zinc-blende GaP (F-43m), interstitial Ga, charge +2, spin 1/2, about Td symmetry, nucleus: P with 4 Ga at 2.34 to 2.37 Å, 5.96 Å from the atom with the most spin, mean of 12 alike
functional: hybrid DFT (HSE06)
remark: the isotropic part lacks core polarization
principal ³¹P hyperfine value (smallest in size): 4.74 MHz
principal ³¹P hyperfine value (middle in size): 4.98 MHz
principal ³¹P hyperfine value (largest in size): 13.5 MHz